First-principles data

crystal & symmetry & case & theory & result \\
\hline
AgBF$_4$ & Cmcm & - & RPBE & electron effective mass m* 0.68 m_e \\
TiZr$_2$NbSi$_4$ & Pmm2 & - & vdW-DF-cx & electronic density of states near the Fermi level (within about 0.2 eV) 0.531 states/eV per atom \\
Ge3Si5 & Cm & at 4 GPa & DFT-LDA & mean atomic volume 19.8 A^3/atom \\
In$_7$P$_5$As$_2$ & R3m & under uniaxial strain of +1.2% in the [0001] direction & DFT (PBEsol) & lattice constant a 4.188 Å; unit cell dimension c 72.88 Å; crystallographic density D$_x$ 4.988 g/cm^3; nearest-neighbor distance averaged over all atoms 2.571 Å; shortest bond length from P to its first coordination sphere 2.559 Å; distance from phosphorus to the furthest atom in its first coordination sphere 2.564 Å \\